Calculated properties

At the DFT-r2SCAN level, Ir₃RuHf₄ (I4/mmm) shows a mean Bader charge on hafnium atoms of 1.73 e, a mean Bader charge on ruthenium atoms of -1.18 e and a mean Bader charge on iridium atoms of -1.91 e. At the DFT-r2SCAN level, ScCuPbSe₃ (Cmcm) shows an electric field gradient Vzz at Sc of 0.84 ×10²¹ V/m², an EFG asymmetry parameter η at the Sc site of 0.81, a magnitude of the Sc quadrupole coupling constant of 4.48 MHz and a highest NQR transition frequency for Sc of 0.892 MHz. At the DFT-r2SCAN level, GaAuBa₄ (C2/c) shows a DOS at EF of 0.80 per eV per atom. At the r2SCAN+U level, Ba₃Cr₂O₈ (barium chromate(V)) (Cc) shows a width of the fully spin-polarized energy window below the VBM of 2.42 eV and a width of the fully spin-polarized energy window above the CBM of 0.80 eV. At the DFT-r2SCAN level, Ga₃Ru₂Ca₂ (C2/m) shows an interband ε2 at 0.5 eV of 47, an interband ε2 at 0.75 eV of 24, an interband ε2 at 1 eV of 26, an interband ε2 at 1.25 eV of 24, an interband ε2 at 1.5 eV of 22 and an interband ε2 at 2 eV of 15. At the r2SCAN+rVV10 level, AgLiBr₂ (P-4m2) shows an average volume of lithium atoms by Bader partitioning of 3.8 Å3, an average volume of silver atoms by Bader partitioning of 24.8 Å3 and an average volume of bromine atoms by Bader partitioning of 39.5 Å3. According to DFT-r2SCAN, Ni₉NdSi₂ (I4₁/amd) has an interband ε2 at 0.5 eV of 88, an interband ε2 at 0.75 eV of 72, an interband ε2 at 1 eV of 58, an interband ε2 at 1.25 eV of 46, an interband ε2 at 1.5 eV of 38 and an interband ε2 at 2 eV of 24. According to DFT-r2SCAN, PbTi4S8 (R-3m) has a mean Bader charge on lead atoms of 1.26 e, a mean Bader charge on titanium atoms of 1.80 e and a mean Bader charge on sulfur atoms of -1.06 e.